H-terminated Si(100)-(2×1) (one H per dimer atom), etch step (*O)(*Si)(*SiH)SiF + HF(g) → (*Si)(*SiH)SiF2···*OH (HF adding across the Si-O back bond; O inserted in one of its back bonds), 1.18 nm² cell
functional: transition-state theory on HSE06-D3(BJ)//r²SCAN+rVV10
remark: r2SCAN+rVV10 missed its lab check on barriers
log10 of the reaction rate per free site in s⁻¹ from the gas phase at 1 Torr and 25 °C: -11.5
log10 of the reaction rate per free site in s⁻¹ from the gas phase at 1 Torr and 250 °C: -5.4
log10 of the reaction rate per free site in s⁻¹ from the gas phase at 1 Torr and 600 °C: -2.1
log base 10 of the per-second reaction rate constant of the adsorbed species at 25 °C: -7.5
log base 10 of the per-second reaction rate constant of the adsorbed species at 250 °C: 0.8
log base 10 of the per-second reaction rate constant of the adsorbed species at 600 °C: 5.2